Computed values

LAK on r²SCAN geometries gives bulk CdTe (F-43m) in which 6.25% of the cadmium sites are occupied by lithium (impurity density 9.0×10²⁰ cm⁻³) (periodically arranged neutral impurities, cell dimensions from r2SCAN+rVV10 for the undoped crystal, no spin-orbit interaction) (remark: the same calculation in HSE06 missed its lab check) a doping-induced increase in optical bandgap of 0.488 eV, a hole conductivity effective mass of 0.677 m_0 and an unscreened plasma frequency of 1.36 eV.
harmonic transition-state theory on RPBE//rev-vdW-DF2 gives the reaction SiH2Cl2* → SiHCl2* + H* on Si-terminated CoSi2(111) precovered with 4.0 (Cp) per nm² (1.49 nm² cell) (remark: the layer has a lower arrangement that the search missed; the layer rearranges into a higher form than its reference, and a lower one may exist; the reactant is unbound in this method, so this means little) a decadic logarithm of the forward rate coefficient in s⁻¹ at 200 °C of -7.7, a decadic logarithm of the forward rate coefficient in s⁻¹ at 300 °C of -4.5 and a decadic logarithm of the forward rate coefficient in s⁻¹ at 400 °C of -2.2.
harmonic transition-state theory on optB88-vdW//rev-vdW-DF2 gives the reaction Ru(CH3C(O)CC(CH3)O)(acac)* → Ru(acac)* + CH3C(O)CC(CH3)O* on Al-terminated RuAl(100) (acac: acetylacetonate) (remark: the same calculation in rev-vdW-DF2 missed its lab check on barriers) a decadic logarithm of the forward rate coefficient in s⁻¹ at 200 °C of 0.9, a decadic logarithm of the forward rate coefficient in s⁻¹ at 300 °C of 3.2, a decadic logarithm of the forward rate coefficient in s⁻¹ at 400 °C of 4.8 and a log10 of the reverse rate constant in s⁻¹ at 300 °C, per site at unit coverages of 5.8.
PBEsol on HSE06 geometries predicts that the Ag(Zn)–S(O) center in wurtzite ZnO in P63mc (charge 0, spin 1/2, about C3v symmetry, nucleus: O with 4 Zn at 1.96 to 1.98 Å, 5.41 Å from the atom with the most spin, mean of 3 alike) has an isotropic part of the ¹⁷O hyperfine tensor of -6.56 MHz, an axial component of the ¹⁷O hyperfine tensor, (A∥ − A_iso)/2 of -3.11 MHz, a ¹⁷O C_Q of -0.55 MHz and a N↑ − N↓ in the atom's Voronoi cell of 0.019 electrons.
r²SCAN+rVV10 predicts that monoclinic ZrO2, space group P21/c, doped with neodymium (6.25% of cation sites) and containing 1.56% compensating oxygen vacancies (epitaxial constraint: polar phase (001), biaxial strain -2%, orientation of lowest energy for this phase, 1 SQS, Zr30Nd2O63) has an effective coordination of Nd atoms of 6.1, an average first-shell bond length of Nd of 2.310 Å, an effective coordination of Zr atoms of 6.6, an average first-shell bond length of Zr of 2.124 Å, an effective coordination of O atoms of 3.3 and an average first-shell bond length of O of 2.128 Å.
optB88-vdW//rev-vdW-DF2 predicts that the reaction Ti(cyclo[CCHCHCHCH])(Cp)* → Ti(Cp)* + cyclo[CCHCHCHCH]* on Si/Ti-terminated Ti5Si3(0001) (remark: the same calculation in rev-vdW-DF2 missed its lab check; the program warned about an electronic state; an adsorbate's ring lies on the surface, and has nearly left its metal; the path may rise further; only an estimate, as no saddle converged) has an E_TS − E_IS, with the adsorbed reactant as initial state of 0.69 eV.
B3LYP-D4/C-PCM predicts that the aqueous oxidation of the Si-P bond of Si(OH)3-PH2 (a cluster model of phosphorus-doped silicon) by peracetic acid (reactants plus 3 explicit H2O, etchant conc. 1 M, multistep oxidative route) (remark: this method missed its lab check; B3LYP-D4 and ωB97M-V disagree, so the saddle may be misplaced) has a ΔG at 25 °C from the lower to the upper of the two points defining the ωB97M-V barrier of 51.1 kJ mol⁻¹.
optB88-vdW//rev-vdW-DF2 predicts that I atom adsorbed on Ir(111) at an I precoverage of 4.8 nm⁻² (surface cell area 1.03 nm²) (remark: the same calculation in rev-vdW-DF2 missed its lab check on clean surfaces) has a binding energy to the surface (negative if bound) of -2.34 eV and an adsorption energy penalty vs. the clean surface (positive = weaker binding) of 0.67 eV.
r²SCAN on r²SCAN+rVV10 geometries predicts that a Si atom (in C8H22N2Si; bonded to H and 2 N, and to 2 Ru of the surface) of reacted SiH2(NHtBu)2 (turned into C8H23N2Si (with H from the slab, on Ru)) on Ru(0001) surface with a monolayer of hydrogen adsorbed at fcc hollow sites (at a coverage of 0.63/nm²) (remark: other products may be lower) has a ground-state Bader charge of Si of 2.33 e, a final-state Bader charge of Si, including the core-hole charge of 1.45 e and a gain in QTAIM electron population of the adsorbate due to the core hole (exaggerates the charge transfer) of 1.28.
PBEsol predicts that an SnS-type monolayer of Si2STe (Si and S above, Si and Te below) (in a form with the polar displacement turned along the zigzag axis, on the polar form's lattice) (remark: not checked against measurements; the gap closes away from the polar form, so it's sensitive to the k-mesh; the gap closes, so it's sensitive to the k-mesh) has a relative energy (polar phase set to zero) of 145.03 meV per 4-atom cell.
LAK on r²SCAN geometries predicts that an O atom (bonded to 3 Ga; 3.85 Å from the defect) at interstitial H (charge +1; as a hydroxyl; nearest metals Ga at 2.5 Å, Ga at 2.5 Å, Zn at 2.9 Å, In at 3.0 Å and In at 3.9 Å) in In-Ga-Zn oxide (amorphous, 1:2:1 metal atomic ratio) (remark: such values missed their lab check; a learned potential made the glass) has a ¹⁷O QCC (C_Q) of 5.30 MHz.
HSE06 predicts that Au(Ga) in ordered Ga0.75Al0.25P in P-43m (atomically ordered alloy) (remark: spin-orbit coupling matters here, and is left out; less sure for a partly filled d or f shell; a charge may not be stable) has a charge-state transition level (+/0) referenced to the VBM of 0.08 eV and a charge-state transition level (+/0) under the CBM of 2.21 eV.
harmonic transition-state theory on r²SCAN+rVV10//rev-vdW-DF2 predicts that the reaction MoCp2Cl2* → MoCp2Cl* + Cl* on Mo(110) precovered with 11.4 O per nm² (1.75 nm² cell) (remark: the same calculation in rev-vdW-DF2 missed its lab check on clean surfaces' barriers; the layer has a lower arrangement that the search missed; the barrier may be far too high, as the path may not begin at the reactant's lowest pose; the layer rearranges into a higher form than its reference, and a lower one may exist; no saddle was found on the path; may be too fast, as any rise to the separated fragments isn't counted) has a decadic logarithm of the forward rate coefficient in s⁻¹ at 200 °C of 8.3, a decadic logarithm of the forward rate coefficient in s⁻¹ at 300 °C of 9.4 and a decadic logarithm of the forward rate coefficient in s⁻¹ at 400 °C of 10.1.
transition-state theory on rev-vdW-DF2//r²SCAN+rVV10 gives the reaction Si2H6 → SiH3* + SiH3* (dissociative adsorption) on bare (-111) surface of monoclinic HfO2 (1.31 nm² supercell) (remark: r2SCAN+rVV10 missed its lab check on barriers; a barrierless path may exist; a higher saddle may lie on the way) a base-10 logarithm of the forward reaction rate (s⁻¹ per vacant site) for the gaseous reactant at 1 Torr and 100 °C of 4.7, a base-10 logarithm of the forward reaction rate (s⁻¹ per vacant site) for the gaseous reactant at 1 Torr and 200 °C of 3.8, a base-10 logarithm of the forward reaction rate (s⁻¹ per vacant site) for the gaseous reactant at 1 Torr and 300 °C of 3.3, a base-10 logarithm of the forward reaction rate (s⁻¹ per vacant site) for the gaseous reactant at 1 Torr and 400 °C of 2.9, a log10 of the rate constant (s⁻¹) for reaction from the adsorbed state at 100 °C of 7.4 and a log10 of the rate constant (s⁻¹) for reaction from the adsorbed state at 200 °C of 8.7.
r²SCAN gives Mg on Cu's site next to Mg on Cu's site in Cu2O in Pn-3m (charge +2) (remark: such values missed their lab check, which had only other elements) a Cu 2p binding energy shift relative to defect-free bulk in the initial-state approximation (single atom 4.6 Å from the defect centre) of 0.98 eV, a Cu 2p binding energy shift relative to defect-free bulk in the initial-state approximation (single atom 4.7 Å from the defect centre) of 1.05 eV, a Cu 2p binding energy shift relative to defect-free bulk in the initial-state approximation (single atom 5.4 Å from the defect centre) of 0.65 eV and a Cu 2p binding energy shift relative to defect-free bulk in the initial-state approximation (single atom 5.7 Å from the defect centre) of 1.36 eV.
r²SCAN predicts that an O atom (bonded to 2 In and 2 Zn; to 2 In and 3 Zn without the defect; 2.95 Å from the defect) at interstitial H (charge +1; as a hydroxyl; nearest metals Zn at 2.2 Å, In at 2.5 Å, In at 2.7 Å, Zn at 2.8 Å and Zn at 2.9 Å) in amorphous InZnO_x (In/Zn = 1/2) (remark: such values missed their lab check; a learned potential made the glass) has a ¹⁷O QCC (C_Q) of 3.16 MHz and a η_Q of 0.89.
optB86b-vdW on r²SCAN geometries predicts that Ga(N) in Ti2CN in I41/amd (atomically ordered alloy) (remark: not checked against measurements) has a Ga impurity formation energy, referenced to bulk Ga and N2 of 6.59 eV.
a mean-field microkinetic model on optB88-vdW//rev-vdW-DF2 (worse than guessing on published processes) predicts that thermal ALD of nickel on Ni(111) with Ni(CH2CHCH2)2 as the precursor, followed by O2 and then H2 (doses: 10 Pa for 2 s then 100 Pa for 10 s then 100 Pa for 10 s, with 5 s purges) (remark: this model missed its lab check; the model has no sink for the precursor's carbon, so any that stays limits growth; no sign that the precursor is stable) has an ALD process window, max. temperature (50–400 °C scanned) of 225 °C.
rev-vdW-DF2 on r²SCAN+rVV10 geometries gives the reaction W-O + HCl → W-Cl + H-O of one molecule with one W-O bond in amorphous phase of WO3 (on average for 3 bonds taken as representative) (remark: the same calculation in r2SCAN+rVV10 missed its lab check on reaction energies; a learned potential made the glass; its cells are open ones, with large voids; the search is unsure in glasses with a metal; at some sites the attacked bond doesn't fully break) a product-state energy with the free molecule plus empty glass as the zero of energy (negative = more stable) of -0.01 eV.
r²SCAN+rVV10 predicts that a Nb atom (in Cl3Nb; bonded to 3 Cl, and to 4 Si and 4 Ni of the surface) of reacted NbCl5 (split into Cl3Nb (on Ni and Si), Cl (on Si) and Cl (on Ni and Si)) on bare NiSi(010), in the setting Pnma, whose b is the shortest axis (coverage 0.89 per nm²) (remark: the thin slab distorts; the surface is metastable, as it has a lower form; other products may be lower) has a height h above the top non-H atom of the adsorbate-free slab of 0.9 Å.
harmonic transition-state theory on r²SCAN+rVV10//rev-vdW-DF2 predicts that *Hf(NH)I3 → *HfNI3 + *H on the Hf/N-terminated HfN(100) facet (remark: the same calculation in rev-vdW-DF2 missed its lab check on barriers) has a decadic logarithm of the forward rate coefficient in s⁻¹ at 200 °C of -5.0, a decadic logarithm of the forward rate coefficient in s⁻¹ at 300 °C of -1.9, a decadic logarithm of the forward rate coefficient in s⁻¹ at 400 °C of 0.3 and a log10 of the reverse rate constant in s⁻¹ at 300 °C, per site at unit coverages of -1.5.
rev-vdW-DF2 gives the band of the rock of GeH2 bonded to Ge (mixed with the rock of GeH2 bonded to two Ge; one mode per cell) at the reacting site after the step Ge2H6(g) → Ge2H5* + H* (at neighbouring atoms of two dimers in one row (bare Si and bare Ge)) on clean Si(001)-2×1 (2.4 nm² cell) (remark: the product may have lower forms) a band position (harmonic approximation) of 396 1/cm.
HSE06-D3//r²SCAN+rVV10 predicts that SiH3(NMe2) adsorbed on bare β-Si3N4(10-10) (undissociated, 0.76 molecules/nm²) (remark: not checked against measurements; at best metastable, as a reacted form is lower in r2SCAN+rVV10) has a ΔE_ads (negative means binding) of -2.83 eV.
collision theory for hard spheres 5 Å across gives the gas-phase insertion Al(CH3CH(CH3)O)(CH3)2 + GeH2 → Al(CH3CH(CH3)O)(GeH2CH3)(CH3) (remark: not checked against measurements; no saddle was found, and the real rate may be far lower; may be far slower at low pressure) an upper-bound log₁₀[k_∞(100 °C)/(cm³ molec⁻¹ s⁻¹)] of -9.5, an upper-bound log₁₀[k_∞(200 °C)/(cm³ molec⁻¹ s⁻¹)] of -9.4, an upper-bound log₁₀[k_∞(300 °C)/(cm³ molec⁻¹ s⁻¹)] of -9.4 and an upper-bound log₁₀[k_∞(400 °C)/(cm³ molec⁻¹ s⁻¹)] of -9.4.